Calculations on Al₃NP₂ (space group #156) (+1.6% (112̄0) biaxial strain) with HSE06 hybrid DFT yield a computed band-gap energy of 0.66 eV.